With PBEsol, we obtain for CuO [P4_2/mmc] a bulk elastic modulus of 167 GPa.
Calculations on Ag2RbPS4 [I-42m] with RPA@r2SCAN yield a formation energy of -0.65 eV per atom.
Calculations on BaNi2Si [Pmmn] with PET-OMat-S (machine-learned potential) (remark: without LO-TO splitting) yield a highest-frequency Γ mode without LO–TO splitting of 379 cm^-1.
Calculations on Cd2CaSb2 [P-3m1] with r2SCAN yield a lowest zone-centre optic mode frequency (negative when imaginary) of 47.31 cm^-1.
With PBEsol, we obtain for Zn4SSe3 [P3m1] (-0.5% isotropic strain within the (0001) plane) a lowest zone-centre optic mode frequency (negative when imaginary) of 42.90 cm^-1, an ε_∞ (isotropic average) of 6.937 and a mean long-wavelength refractive index of 2.634.
With PET-OMat-S (machine-learned potential), we obtain for Mo5W [C2/m] a lowest zone-centre optic mode frequency (negative when imaginary) of 132.5 cm^-1.
Calculations on CsLaTe2 [R3m] with HSE06 yield a formation energy of -1.70 eV per atom.
With PBEsol, we obtain for SnMgAu2Sr [I-4m2] (cell parameters taken from SrAu2ZnSn) a bulk resistivity at room temperature of 21.7 μΩ·cm.
Calculations on Ta4Cr3 [P6/mmm] (+1.2% uniaxial strain along [0001]) with HISS+SOC yield a DOS within ~0.2 eV of E_F of 0.542 states/eV per atom, an energy difference ΔE with respect to the unstrained lattice of 2.198 meV atom⁻¹ and a longitudinal stress in uniaxial tension (+) or compression (−) of 4.118 GPa.
Calculations on In2Cu2Co [P3m1] (cell parameters taken from CoAu2In2) with optPBE-vdW yield a net magnetic moment μ of 0.20 Bohr magnetons per atom.
Calculations on IrCuAl2 [P63mc] with MACE-MPA-0 (machine-learned potential) yield a G_H of 57.60 GPa, a Young's modulus (Voigt–Reuss–Hill average) of 153.0 GPa, an elastic tensor component C11 of 264.9 GPa, an elastic tensor component C12 of 113.8 GPa, an elastic tensor component C13 of 87.17 GPa and an elastic tensor component C33 of 234.0 GPa.
Calculations on AuPt3 [P4/mmm] with HSE06 yield a DOS within ~0.2 eV of E_F of 0.960 states/eV per atom and an average v_F of 4.558 10⁵ m/s.
With TASK, we obtain for Pt2MnMg [Pmmm] (under an applied pressure of 4.5 GPa) a computed band gap of 0.00 eV.
With PBEsol, we obtain for Al2Fe [Fmmm] a ρ of 4.142 g/cm3, a nearest-neighbor distance averaged over all atoms of 2.447 Å, a lattice parameter a of 5.160 Å, a b-axis length of 8.247 Å, a c-axis length of 8.277 Å and a mean bond length between the Al site and its 15 nearest neighbours of 3.002 Å.
With HISS, we obtain for NiAs-type TiS (-2.4% isotropic strain within the (10-10) plane) a computed band gap of 0.00 eV.
Calculations on Ba2SeTe [P4/mmm] with HSE06 yield a computed E_g (direct) of 2.520 eV.
Calculations on Ti3Rh [Cmcm] with HSE06 yield a computed band gap of 0.00 eV.
With PET-MAD-S 1.6 (machine-learned potential), we obtain for Pb3CdSe3Te [R3m] a G_H of 8.26 GPa, a Young's modulus (Voigt–Reuss–Hill average) of 22.14 GPa, an elastic tensor component C11 of 53.33 GPa, an elastic tensor component C12 of 39.50 GPa, an elastic tensor component C13 of 11.57 GPa and an elastic tensor component C33 of 19.71 GPa.
Calculations on HgMgLi2F6 [R3] (+2% [0001] uniaxial strain) with r2SCAN yield a lowest zone-centre optic mode frequency (negative when imaginary) of 100.2 cm^-1, an ε_∞ (isotropic average) of 2.381, a mean long-wavelength refractive index of 1.543 and a birefringence Δn (n_e − n_o) of -0.013.
Calculations on SnLa3O2 [Fmmm] with PBEsol yield a volume of 22.9 Å3/atom.
Calculations on Bi2FeBa3O9 [P-3m1] (under an applied pressure of 6 GPa) with r2SCAN yield a lowest zone-centre optic mode frequency (negative when imaginary) of 87.58 cm^-1.
Calculations on K4Na2PBi [P-6m2] with WC yield a volume of 34.4 Å3/atom.
Calculations on Os3As2 [P-3m1] with PBEsol (remark: without LO-TO splitting) yield a highest-frequency Γ mode without LO–TO splitting of 274 cm^-1.
With BEEF-vdW, we obtain for MnFeCoSi [F-43m] a bulk elastic modulus of 226 GPa.